Relaxed structures from a DFT study of interstitial He at the basal ⟨a⟩ edge dislocation in Co (P63/mmc)

They can include metastable forms and reference structures, such as a clean host or a free molecule. Learned potentials proposed many of the starting structures, and made any amorphous part.

The defect in the dipole's cell (Co744He, net moment 1234.4 μB), relaxed in RPBE with the first 504 atoms held:
745
Lattice="39.1538 0 0 0.0682 24.4975 2.1788 0 0 8.7151" pbc="T T T"
Co 9.427 5.296 0.511
Co 12.111 5.293 0.528
Co 4.012 5.225 0.642
Co 6.728 5.303 0.561
Co 14.832 5.261 0.603
Co 19.924 0.987 0.742
Co 1.569 1.085 0.725
Co 17.309 1.12 0.718
Co 4.181 1.202 0.7
Co 14.694 1.227 0.691
Co 6.795 1.272 0.68
Co 9.428 1.291 0.673
Co 12.07 1.279 0.676
Co 25.227 4.828 0.71
Co 27.77 4.785 0.712
Co 30.311 4.782 0.713
Co 32.853 4.818 0.712
Co 22.678 4.904 0.705
Co 35.397 4.888 0.71
Co 20.113 5.01 0.694
Co 37.952 4.985 0.704
Co 1.378 5.101 0.686
Co 17.511 5.135 0.667
Co 22.529 0.862 0.76
Co 5.88 9.446 0.857
Co 10.704 9.447 0.927
Co 8.297 9.457 0.914
Co 13.114 9.45 0.887
Co 8.098 3.301 1.234
Co 10.758 3.294 1.22
Co 2.815 3.167 1.345
Co 16.056 3.208 1.316
Co 5.452 3.277 1.287
Co 13.414 3.287 1.257
Co 23.881 2.838 1.432
Co 21.295 2.939 1.408
Co 0.197 3.033 1.391
Co 18.688 3.068 1.37
Co 26.546 6.84 1.409
Co 29.05 6.818 1.407
Co 31.555 6.834 1.409
Co 24.046 6.899 1.417
Co 34.058 6.886 1.416
Co 21.556 6.989 1.432
Co 36.555 6.968 1.428
Co 39.034 7.077 1.449
Co 24.162 10.996 1.392
Co 21.711 11.099 1.433
Co 21.816 15.221 1.413
Co 19.091 7.109 1.463
Co 2.326 7.209 1.496
Co 16.668 7.256 1.538
Co 19.27 11.233 1.478
Co 38.873 11.199 1.466
Co 2.159 11.333 1.507
Co 16.831 11.371 1.524
Co 19.377 15.364 1.459
Co 2.073 15.455 1.482
Co 4.541 15.55 1.504
Co 16.923 15.485 1.489
Co 7.018 15.61 1.521
Co 9.498 15.634 1.53
Co 11.977 15.621 1.527
Co 14.454 15.571 1.511
Co 4.726 7.351 1.606
Co 4.603 11.448 1.552
Co 7.053 11.51 1.598
Co 9.497 11.519 1.625
Co 11.937 11.513 1.614
Co 14.385 11.471 1.573
Co 7.105 7.394 1.748
Co 14.284 7.38 1.679
Co 9.499 7.357 1.81
Co 11.901 7.366 1.789
Co 8.084 5.301 2.708
Co 10.768 5.293 2.689
Co 13.466 5.29 2.739
Co 2.685 5.163 2.847
Co 16.184 5.202 2.819
Co 5.364 5.279 2.782
Co 24.104 8.946 2.848
Co 26.58 8.887 2.831
Co 29.059 8.865 2.824
Co 31.539 8.88 2.83
Co 34.017 8.931 2.846
Co 21.736 13.16 2.842
Co 21.909 17.282 2.842
Co 23.828 0.813 2.948
Co 21.228 0.921 2.93
Co 2.875 1.147 2.892
Co 18.617 1.054 2.909
Co 5.487 1.244 2.867
Co 16.001 1.18 2.883
Co 8.109 1.286 2.854
Co 10.75 1.288 2.852
Co 13.384 1.26 2.861
Co 26.499 4.802 2.89
Co 29.041 4.779 2.891
Co 34.124 4.849 2.89
Co 23.953 4.862 2.887
Co 36.673 4.933 2.886
Co 0.084 5.042 2.875
Co 21.398 4.954 2.88
Co 18.818 5.07 2.862
Co 21.639 9.041 2.872
Co 36.488 9.019 2.867
Co 38.945 9.135 2.894
Co 19.189 9.169 2.905
Co 2.234 9.27 2.934
Co 19.297 13.301 2.887
Co 2.138 13.397 2.919
Co 16.854 13.429 2.932
Co 19.474 17.422 2.902
Co 17 17.535 2.927
Co 4.494 17.596 2.936
Co 14.507 17.618 2.94
Co 6.996 17.656 2.944
Co 9.501 17.681 2.947
Co 12.005 17.668 2.946
Co 17.234 21.588 2.938
Co 4.356 21.657 2.92
Co 6.929 21.723 2.91
Co 12.077 21.736 2.91
Co 14.652 21.68 2.919
Co 9.502 21.751 2.907
Co 16.754 9.315 2.956
Co 4.665 9.403 2.997
Co 14.325 9.43 3.032
Co 4.591 13.5 2.958
Co 14.402 13.522 2.971
Co 7.047 13.562 2.987
Co 9.499 13.581 2.998
Co 11.949 13.57 2.994
Co 19.834 21.465 2.972
Co 9.501 9.449 3.107
Co 7.091 9.462 3.068
Co 11.908 9.45 3.091
Co 6.774 3.299 3.437
Co 9.428 3.297 3.399
Co 12.088 3.293 3.412
Co 1.503 3.099 3.549
Co 17.375 3.14 3.523
Co 4.133 3.23 3.496
Co 14.736 3.26 3.465
Co 25.169 2.801 3.617
Co 22.59 2.884 3.6
Co 19.995 3.001 3.57
Co 38.051 2.971 3.586
Co 27.798 6.824 3.586
Co 30.302 6.821 3.586
Co 22.799 6.94 3.602
Co 25.295 6.865 3.591
Co 32.807 6.855 3.591
Co 35.308 6.923 3.6
Co 20.319 7.046 3.622
Co 37.798 7.02 3.615
Co 1.109 7.141 3.646
Co 22.936 11.042 3.591
Co 25.389 10.961 3.555
Co 20.49 11.164 3.634
Co 20.598 15.294 3.617
Co 3.142 19.59 3.646
Co 15.861 19.616 3.647
Co 5.689 19.667 3.643
Co 8.231 19.712 3.642
Co 10.772 19.718 3.642
Co 13.314 19.685 3.644
Co 21.213 23.411 3.63
Co 18.601 23.545 3.607
Co 3.012 23.633 3.595
Co 5.606 23.722 3.579
Co 13.402 23.739 3.573
Co 15.998 23.662 3.589
Co 8.2 23.768 3.565
Co 10.802 23.773 3.561
Co 17.873 7.18 3.671
Co 3.531 7.281 3.721
Co 0.939 11.266 3.665
Co 18.051 11.304 3.68
Co 3.38 11.396 3.708
Co 15.61 11.429 3.727
Co 18.152 15.428 3.654
Co 3.305 15.506 3.672
Co 15.69 15.533 3.68
Co 5.779 15.585 3.692
Co 8.258 15.627 3.706
Co 10.738 15.632 3.709
Co 13.216 15.601 3.699
Co 21.01 19.397 3.677
Co 18.421 19.517 3.656
Co 15.473 7.331 3.782
Co 5.828 11.487 3.755
Co 8.277 11.519 3.794
Co 10.717 11.517 3.803
Co 13.16 11.499 3.775
Co 5.916 7.396 3.861
Co 13.095 7.382 3.925
Co 8.299 7.373 3.97
Co 10.701 7.354 3.988
Co 6.728 5.302 4.919
Co 9.427 5.296 4.868
Co 12.111 5.294 4.886
Co 14.694 1.227 5.049
Co 6.795 1.272 5.037
Co 9.428 1.291 5.031
Co 12.07 1.279 5.034
Co 1.378 5.101 5.043
Co 17.511 5.135 5.024
Co 4.011 5.226 4.999
Co 14.831 5.261 4.96
Co 25.342 8.911 5.017
Co 27.82 8.871 5.004
Co 30.299 8.868 5.004
Co 32.779 8.901 5.016
Co 22.87 8.989 5.038
Co 35.254 8.971 5.035
Co 22.956 13.097 4.997
Co 20.517 13.23 5.044
Co 22.529 0.862 5.118
Co 19.924 0.987 5.099
Co 1.569 1.085 5.083
Co 17.309 1.12 5.075
Co 4.181 1.202 5.058
Co 25.227 4.828 5.067
Co 27.77 4.785 5.07
Co 30.311 4.782 5.07
Co 32.853 4.818 5.07
Co 22.678 4.904 5.063
Co 35.397 4.888 5.068
Co 20.113 5.01 5.052
Co 37.952 4.985 5.061
Co 20.412 9.102 5.065
Co 37.719 9.074 5.058
Co 1.014 9.201 5.09
Co 17.97 9.241 5.106
Co 3.45 9.34 5.14
Co 0.915 13.334 5.078
Co 18.077 13.368 5.088
Co 3.363 13.453 5.117
Co 15.628 13.481 5.131
Co 20.697 17.355 5.057
Co 18.241 17.482 5.096
Co 3.245 17.555 5.109
Co 5.744 17.63 5.119
Co 13.257 17.647 5.123
Co 15.755 17.58 5.113
Co 8.248 17.673 5.125
Co 10.753 17.679 5.126
Co 18.531 21.53 5.132
Co 3.067 21.612 5.108
Co 15.941 21.639 5.106
Co 5.642 21.695 5.093
Co 8.215 21.742 5.087
Co 10.789 21.749 5.087
Co 13.364 21.713 5.092
Co 5.88 9.446 5.214
Co 15.539 9.382 5.171
Co 13.114 9.45 5.245
Co 5.819 13.536 5.153
Co 8.274 13.576 5.174
Co 10.724 13.579 5.176
Co 13.175 13.552 5.164
Co 21.144 21.395 5.174
Co 10.704 9.447 5.285
Co 8.297 9.457 5.272
Co 5.452 3.278 5.645
Co 8.099 3.301 5.591
Co 10.759 3.294 5.577
Co 13.414 3.287 5.615
Co 0.197 3.033 5.748
Co 18.688 3.068 5.727
Co 2.815 3.167 5.703
Co 16.056 3.208 5.674
Co 24.162 10.996 5.749
Co 6.902 23.75 5.75
Co 9.5 23.775 5.739
Co 12.103 23.761 5.744
Co 23.881 2.838 5.789
Co 21.295 2.939 5.766
Co 26.546 6.84 5.767
Co 29.05 6.818 5.765
Co 31.555 6.834 5.767
Co 24.046 6.899 5.774
Co 34.058 6.886 5.774
Co 21.556 6.989 5.789
Co 36.555 6.968 5.786
Co 19.091 7.109 5.82
Co 39.034 7.077 5.806
Co 21.711 11.099 5.791
Co 19.27 11.233 5.835
Co 38.873 11.199 5.823
Co 21.816 15.221 5.771
Co 19.377 15.364 5.816
Co 2.073 15.455 5.839
Co 16.923 15.485 5.847
Co 19.71 19.459 5.843
Co 4.416 19.633 5.823
Co 17.138 19.57 5.829
Co 6.96 19.694 5.821
Co 9.501 19.72 5.82
Co 12.043 19.706 5.822
Co 14.587 19.655 5.824
Co 22.522 23.348 5.822
Co 19.906 23.478 5.797
Co 17.298 23.608 5.777
Co 4.309 23.683 5.766
Co 14.7 23.706 5.76
Co 2.326 7.209 5.854
Co 16.668 7.256 5.895
Co 2.159 11.333 5.865
Co 4.603 11.448 5.91
Co 16.831 11.371 5.882
Co 14.385 11.471 5.93
Co 4.541 15.55 5.861
Co 7.018 15.61 5.879
Co 9.498 15.634 5.888
Co 11.977 15.621 5.884
Co 14.454 15.571 5.869
Co 4.726 7.352 5.964
Co 14.284 7.38 6.036
Co 7.053 11.51 5.956
Co 9.497 11.519 5.982
Co 11.937 11.513 5.972
Co 7.105 7.393 6.106
Co 11.901 7.366 6.147
Co 9.498 7.357 6.167
Co 10.768 5.293 7.047
Co 5.364 5.28 7.14
Co 8.084 5.301 7.065
Co 13.467 5.29 7.097
Co 2.875 1.147 7.249
Co 5.487 1.244 7.225
Co 16.001 1.18 7.24
Co 8.109 1.286 7.211
Co 10.75 1.288 7.21
Co 13.385 1.26 7.218
Co 26.499 4.802 7.247
Co 29.041 4.779 7.249
Co 34.124 4.849 7.248
Co 23.953 4.862 7.244
Co 36.673 4.933 7.244
Co 0.084 5.042 7.233
Co 21.398 4.954 7.237
Co 18.818 5.07 7.22
Co 2.685 5.163 7.205
Co 16.184 5.202 7.176
Co 24.104 8.946 7.205
Co 26.58 8.887 7.188
Co 29.059 8.865 7.181
Co 31.539 8.88 7.188
Co 34.017 8.931 7.204
Co 21.639 9.041 7.229
Co 36.488 9.019 7.225
Co 21.736 13.16 7.199
Co 19.297 13.3 7.245
Co 21.909 17.282 7.2
Co 23.828 0.813 7.305
Co 21.228 0.921 7.288
Co 18.617 1.054 7.266
Co 38.945 9.135 7.252
Co 19.189 9.169 7.262
Co 2.234 9.27 7.291
Co 16.754 9.314 7.314
Co 2.138 13.397 7.276
Co 16.854 13.429 7.289
Co 4.591 13.5 7.315
Co 14.402 13.522 7.328
Co 7.047 13.562 7.345
Co 19.474 17.422 7.259
Co 17.001 17.535 7.285
Co 4.494 17.596 7.293
Co 14.507 17.618 7.297
Co 6.996 17.656 7.302
Co 9.501 17.681 7.305
Co 12.005 17.668 7.304
Co 19.834 21.465 7.33
Co 17.234 21.588 7.296
Co 4.356 21.658 7.278
Co 6.929 21.723 7.268
Co 12.077 21.736 7.267
Co 14.652 21.68 7.276
Co 9.502 21.751 7.265
Co 4.665 9.403 7.354
Co 14.325 9.43 7.389
Co 7.091 9.461 7.426
Co 11.908 9.45 7.449
Co 9.499 13.581 7.356
Co 11.949 13.57 7.351
Co 9.501 9.449 7.464
Co 6.773 3.299 7.794
Co 9.428 3.296 7.756
Co 12.088 3.293 7.769
Co 14.736 3.26 7.823
Co 19.995 3.001 7.927
Co 38.051 2.971 7.944
Co 1.503 3.099 7.906
Co 17.375 3.14 7.881
Co 4.133 3.23 7.853
Co 27.798 6.824 7.944
Co 30.302 6.821 7.944
Co 25.295 6.865 7.948
Co 32.807 6.855 7.948
Co 22.936 11.042 7.948
Co 25.389 10.961 7.912
Co 5.605 23.722 7.937
Co 13.402 23.739 7.93
Co 15.998 23.662 7.947
Co 8.2 23.768 7.922
Co 10.802 23.773 7.919
Co 25.169 2.801 7.975
Co 22.59 2.884 7.958
Co 22.799 6.94 7.959
Co 35.308 6.923 7.958
Co 20.319 7.046 7.98
Co 37.798 7.02 7.973
Co 1.109 7.141 8.003
Co 17.873 7.18 8.028
Co 20.49 11.164 7.992
Co 0.939 11.266 8.022
Co 18.051 11.304 8.037
Co 20.598 15.294 7.975
Co 18.152 15.428 8.011
Co 3.305 15.506 8.03
Co 15.69 15.532 8.037
Co 5.779 15.585 8.049
Co 21.01 19.397 8.035
Co 18.421 19.517 8.013
Co 3.142 19.59 8.003
Co 15.861 19.616 8.005
Co 5.689 19.667 8
Co 8.231 19.712 7.999
Co 10.772 19.718 8
Co 13.314 19.685 8.001
Co 21.214 23.411 7.987
Co 18.601 23.545 7.965
Co 3.012 23.633 7.953
Co 3.531 7.281 8.078
Co 15.473 7.33 8.139
Co 3.38 11.396 8.066
Co 15.61 11.429 8.085
Co 5.828 11.487 8.112
Co 13.16 11.5 8.132
Co 8.258 15.627 8.063
Co 10.738 15.632 8.067
Co 13.216 15.601 8.056
Co 5.916 7.397 8.218
Co 8.276 11.519 8.152
Co 10.717 11.517 8.16
Co 8.298 7.372 8.327
Co 10.701 7.354 8.346
Co 13.095 7.382 8.282
Co 25.342 8.911 9.374
Co 27.82 8.871 9.362
Co 30.299 8.868 9.361
Co 32.779 8.901 9.373
Co 22.87 8.989 9.395
Co 35.254 8.971 9.392
Co 20.412 9.102 9.423
Co 37.719 9.074 9.416
Co 1.014 9.201 9.448
Co 22.956 13.097 9.354
Co 20.517 13.23 9.401
Co 0.915 13.334 9.435
Co 18.077 13.368 9.446
Co 20.697 17.355 9.415
Co 5.642 21.695 9.45
Co 8.215 21.742 9.444
Co 10.789 21.749 9.444
Co 13.364 21.713 9.449
Co 17.97 9.241 9.464
Co 3.45 9.34 9.498
Co 15.539 9.382 9.529
Co 3.363 13.453 9.475
Co 5.819 13.536 9.511
Co 15.628 13.481 9.489
Co 8.274 13.576 9.531
Co 10.724 13.579 9.534
Co 13.175 13.551 9.521
Co 18.241 17.482 9.453
Co 3.245 17.555 9.466
Co 5.744 17.63 9.477
Co 13.257 17.647 9.48
Co 15.755 17.58 9.471
Co 8.248 17.673 9.482
Co 10.753 17.679 9.484
Co 21.144 21.395 9.532
Co 18.531 21.53 9.49
Co 3.066 21.612 9.465
Co 15.941 21.639 9.463
Co 17.298 23.608 10.134
Co 4.309 23.683 10.124
Co 6.902 23.75 10.108
Co 14.7 23.706 10.117
Co 9.5 23.776 10.097
Co 12.103 23.761 10.102
Co 19.71 19.459 10.2
Co 4.416 19.632 10.18
Co 17.138 19.57 10.187
Co 6.96 19.694 10.178
Co 9.501 19.72 10.178
Co 12.043 19.706 10.179
Co 14.587 19.655 10.181
Co 22.522 23.348 10.18
Co 19.906 23.478 10.154
Co 38.122 0.964 0.739
Co 27.728 0.724 0.787
Co 30.332 0.717 0.789
Co 25.128 0.775 0.778
Co 32.922 0.76 0.774
Co 35.521 0.847 0.753
Co 29.033 2.743 1.445
Co 26.459 2.771 1.442
Co 31.606 2.762 1.442
Co 34.178 2.823 1.431
Co 36.757 2.917 1.416
Co 26.614 10.931 1.368
Co 29.064 10.909 1.362
Co 31.519 10.922 1.369
Co 33.976 10.98 1.395
Co 36.427 11.079 1.429
Co 24.241 15.09 1.359
Co 33.903 15.071 1.356
Co 36.33 15.207 1.413
Co 38.771 15.334 1.452
Co 29.911 19.105 1.847
Co 29.025 17.031 2.62
Co 26.653 17.092 2.634
Co 31.433 17.1 2.602
Co 29.066 12.961 2.745
Co 24.292 17.136 2.744
Co 24.175 13.044 2.799
Co 26.622 12.978 2.759
Co 31.511 12.963 2.763
Co 33.962 13.029 2.802
Co 36.405 13.141 2.84
Co 33.824 17.092 2.756
Co 36.235 17.269 2.845
Co 34.227 0.798 2.936
Co 36.825 0.906 2.922
Co 0.271 1.027 2.91
Co 31.581 4.794 2.891
Co 38.846 13.27 2.88
Co 38.681 17.394 2.892
Co 2.002 17.503 2.919
Co 38.361 21.446 2.94
Co 1.787 21.563 2.928
Co 26.425 0.744 2.96
Co 29.028 0.711 2.968
Co 31.628 0.724 2.955
Co 33.101 21.155 3.04
Co 22.454 21.329 3.017
Co 35.754 21.316 2.971
Co 25.09 21.218 3.069
Co 27.747 21.185 3.114
Co 30.409 21.173 3.134
Co 27.839 10.916 3.544
Co 30.291 10.91 3.543
Co 25.448 15.043 3.509
Co 27.856 15.002 3.474
Co 30.272 15.008 3.459
Co 32.681 15.03 3.504
Co 30.321 2.746 3.622
Co 27.747 2.751 3.622
Co 32.891 2.787 3.615
Co 35.466 2.867 3.602
Co 32.747 10.944 3.558
Co 35.203 11.025 3.591
Co 37.651 11.137 3.627
Co 23.025 15.15 3.569
Co 35.117 15.132 3.57
Co 37.548 15.274 3.612
Co 0.842 15.396 3.646
Co 37.207 19.374 3.648
Co 0.609 19.488 3.644
Co 34.36 23.271 3.632
Co 36.973 23.392 3.617
Co 0.42 23.518 3.607
Co 34.619 19.237 3.677
Co 23.633 19.268 3.734
Co 26.445 23.218 3.67
Co 29.083 23.189 3.672
Co 31.74 23.185 3.653
Co 23.827 23.295 3.655
Co 26.32 19.189 3.835
Co 31.753 19.173 3.792
Co 28.964 19.154 3.962
Co 27.842 17.092 4.789
Co 30.248 17.091 4.758
Co 32.627 17.095 4.848
Co 27.846 12.962 4.933
Co 30.284 12.955 4.929
Co 25.473 17.095 4.86
Co 25.401 13.003 4.959
Co 32.739 12.989 4.96
Co 35.184 13.082 5.002
Co 37.625 13.206 5.04
Co 23.104 17.207 4.982
Co 35.025 17.194 4.986
Co 27.726 0.723 5.144
Co 30.328 0.719 5.139
Co 25.125 0.777 5.131
Co 32.933 0.765 5.122
Co 35.529 0.855 5.107
Co 38.124 0.966 5.095
Co 37.451 17.334 5.052
Co 0.761 17.45 5.085
Co 37.066 21.386 5.131
Co 0.5 21.506 5.111
Co 23.77 21.266 5.22
Co 34.452 21.268 5.17
Co 26.411 21.198 5.278
Co 29.077 21.181 5.326
Co 31.77 21.168 5.276
Co 29.066 15.03 5.639
Co 31.476 15 5.646
Co 26.612 10.93 5.728
Co 29.065 10.909 5.722
Co 31.519 10.922 5.727
Co 26.654 15.021 5.666
Co 24.237 15.085 5.719
Co 33.895 15.087 5.714
Co 29.034 2.745 5.801
Co 26.459 2.772 5.798
Co 31.606 2.762 5.798
Co 34.179 2.825 5.789
Co 36.758 2.92 5.774
Co 33.975 10.979 5.753
Co 36.428 11.078 5.788
Co 36.329 15.204 5.771
Co 38.77 15.335 5.809
Co 33.294 19.224 5.813
Co 35.922 19.318 5.828
Co 38.489 19.433 5.82
Co 1.879 19.54 5.822
Co 27.764 23.204 5.848
Co 30.421 23.186 5.84
Co 33.057 23.237 5.817
Co 25.134 23.254 5.841
Co 35.674 23.34 5.803
Co 38.278 23.459 5.79
Co 1.719 23.58 5.779
Co 22.308 19.334 5.877
Co 24.977 19.217 5.954
Co 30.419 19.163 6.005
Co 27.667 19.185 6.055
Co 29.054 17.145 6.932
Co 31.417 17.012 6.972
Co 26.667 17.092 6.988
Co 26.626 12.983 7.122
Co 29.064 12.963 7.104
Co 31.509 12.97 7.12
Co 24.298 17.138 7.103
Co 33.811 17.155 7.095
Co 31.581 4.792 7.248
Co 24.178 13.044 7.158
Co 33.963 13.031 7.157
Co 36.404 13.143 7.2
Co 38.846 13.27 7.237
Co 36.23 17.271 7.202
Co 38.68 17.393 7.249
Co 29.023 0.72 7.319
Co 31.63 0.734 7.311
Co 26.422 0.75 7.317
Co 34.229 0.809 7.295
Co 36.825 0.908 7.281
Co 0.271 1.028 7.268
Co 2.002 17.503 7.276
Co 35.767 21.33 7.325
Co 38.364 21.448 7.297
Co 1.788 21.563 7.285
Co 25.082 21.227 7.425
Co 33.143 21.236 7.387
Co 22.452 21.331 7.372
Co 27.729 21.202 7.483
Co 30.443 21.161 7.475
Co 27.862 15.045 7.822
Co 30.263 15.016 7.825
Co 32.057 19.118 7.85
Co 27.839 10.916 7.901
Co 30.291 10.912 7.9
Co 32.747 10.947 7.916
Co 35.202 11.024 7.948
Co 25.448 15.047 7.869
Co 32.686 15.023 7.857
Co 35.108 15.149 7.92
Co 23.025 15.15 7.927
Co 30.319 2.744 7.981
Co 27.745 2.754 7.981
Co 32.891 2.787 7.975
Co 35.468 2.869 7.962
Co 37.65 11.138 7.984
Co 37.546 15.272 7.97
Co 0.842 15.395 8.003
Co 34.63 19.26 8.008
Co 37.211 19.376 7.999
Co 0.609 19.488 7.998
Co 26.444 23.232 8.024
Co 29.099 23.191 8.018
Co 31.749 23.218 7.996
Co 23.827 23.3 8.01
Co 34.375 23.293 7.991
Co 36.979 23.401 7.975
Co 0.422 23.519 7.964
Co 23.633 19.271 8.084
Co 26.328 19.2 8.164
Co 29.043 19.215 8.183
Co 27.88 17.145 9.13
Co 30.268 17.114 9.133
Co 25.496 17.109 9.217
Co 32.645 17.059 9.211
Co 25.402 13.007 9.317
Co 27.846 12.97 9.285
Co 30.289 12.958 9.288
Co 32.737 12.99 9.318
Co 23.112 17.209 9.337
Co 35.036 17.201 9.34
Co 35.186 13.083 9.355
Co 37.626 13.205 9.397
Co 37.458 17.333 9.408
Co 0.764 17.45 9.442
Co 34.454 21.277 9.528
Co 37.07 21.392 9.486
Co 0.502 21.507 9.468
Co 26.386 21.219 9.625
Co 29.05 21.222 9.645
Co 23.763 21.274 9.575
Co 31.781 21.355 9.598
He 31.495 19.477 9.79
Co 26.664 15.038 10.017
Co 29.068 15.024 9.987
Co 31.476 15.014 10.015
Co 38.28 23.46 10.149
Co 1.719 23.58 10.137
Co 33.529 19.142 10.245
Co 22.307 19.334 10.234
Co 35.959 19.321 10.183
Co 38.501 19.434 10.18
Co 1.88 19.54 10.18
Co 27.75 23.215 10.209
Co 30.394 23.212 10.207
Co 33.083 23.249 10.192
Co 25.128 23.263 10.203
Co 35.68 23.341 10.163
Co 24.939 19.221 10.302
Co 27.54 19.201 10.371
